1. AuSb (Fm-3m): PBEsol a-axis lattice constant 5.654 angstrom
2. Nb₅Ba₂O₉ (P4/mmm), N_O center (site 4 of 4), site fraction 1/18: HISS density of electronic states g(E) within roughly 0.4 eV on either side of the Fermi level 0.100 states/eV per atom
3. PdBaSi₃(100) surface (I4mm), slab thickness = 6.6 Å: LDA density of electronic states g(E) within roughly 0.2 eV on either side of the Fermi level 0.561 states/eV per atom
4. Rh₃SmC (R-3m), Hf_Sm center, site fraction 1/7: SevenNet-0 (machine-learned potential) substitutional energy -0.5 eV
5. Fe₂HfGe (Fm-3m): MACE-MPA-0 (machine-learned potential) isotropic shear modulus μ (Hill approximation) 93.96 GPa, Hill-averaged Young's modulus 244.2 GPa, C11 307.9 GPa, C12 150.7 GPa, C44 105.8 GPa, ν (Hill average) 0.300
6. TiWSi₂C₄(11-20) surface (P3m1), slab thickness = 6.3 Å: rev-vdW-DF2 electron affinity χ 4.4 eV
7. ScPdP (P-62m), (10-10) surface, 22.6 Å film: r2SCAN mean nearest-neighbor separation 2.531 angstrom, film thickness measured between the outermost atomic centers 21.51 angstrom, minimum nearest-neighbour distance 2.440 angstrom
8. ZnNiY₂(110) surface (P4/mmm), slab thickness = 12.1 Å: HSE06 calculated energy gap 0.0 eV
9. Co₃PdSiGe₃ (Cm), Cu_Pd center, site fraction 1/4: r2SCAN a-axis lattice constant 11.66 angstrom, unit cell dimension b 3.621 angstrom, c lattice constant 5.344 angstrom, mean nearest-neighbor distance dNN of the dopant site 2.247 angstrom, relative change in volume per atom -0.670 %
10. Rh2Sb (Pnma), (100) surface, 8.5 Å film: N12 density of electronic states g(E) within roughly 0.4 eV on either side of the Fermi level 0.910 states/eV per atom
11. BaMg2AuSi (I4mm), (100) surface, 6.8 Å film: HSEsol calculated energy gap 0.0 eV
12. Ga4NPAs2 (I-42m): r2SCAN0 calculated energy gap 1.9 eV
13. YSc2N (R-3m), (11-20) surface, 6.5 Å film: SevenNet-0 (machine-learned potential) γ_surf 0.9 J/m^2
14. PtRh₇ (Fm-3m), Cu_Pt center, site fraction 1/4: r2SCAN a-axis lattice constant 7.618 angstrom, average distance from the dopant site to its 12 nearest neighbors 2.680 angstrom, relative change in volume per atom -0.701 %
15. silicon monophosphide (SiP) (R-3m), two-dimensional crystal, layer count 3: LDA valence band maximum below the vacuum level 5.1 eV
16. Ta₂NiS₆ (C2/m): PBEsol density of electronic states g(E) within roughly 0.2 eV on either side of the Fermi level 0.165 states/eV per atom
17. Cu₂MgCa₂ (P-3m1), Al_Mg center, site fraction 1/6: PET-OMat-S (machine-learned potential) substitutional energy -0.6 eV
18. Hg₂MgSeTe₂(010) surface (Cm), slab thickness = 9.0 Å: HSE06 γ_surf 0.2 J/m^2
19. LiFePb2O6 (R3), neutral Li-on-Pb antisite (site 1 of 2), 40-atom cell, from the pure elements: r2SCAN+rVV10 (remark: doubtful: it includes the strain energy of another functional's geometry) formation enthalpy -0.3 eV
20. Sn₂CuSb₃ (Cc), Pb_Sn center (site 2 of 2), site fraction 1/12: r2SCAN density of electronic states g(E) within roughly 0.4 eV on either side of the Fermi level 0.141 states/eV per atom
21. radium oxide (RaO) (P6₃/mmc), (11-20) surface plane, slab thickness = 7.8 Å: PBEsol valence band maximum below the vacuum level 2.1 eV
22. NbVMnSe4 (P1), Cl substituting for Se (next to 1 Mn, 1 Nb and 2 V), 1 in 16: r2SCAN spin polarization near the Fermi level 31.08 %, net spin magnetisation per cell 2.983 μB, largest local spin magnetic moment μ_spin 4.359 μB
23. PtCo₂Fe (P4/mmm), neutral Co_Fe center, 32-atom cell, chemical potentials of the pure elements: PBEsol formation enthalpy 0.2 eV
24. Zr₃O (P6₃22), F_O center, site fraction 1/6: r2SCAN a-axis lattice constant 5.669 angstrom, c lattice constant 5.205 angstrom, average distance from the dopant site to its 6 nearest neighbors 2.356 angstrom, relative change in volume per atom 0.805 %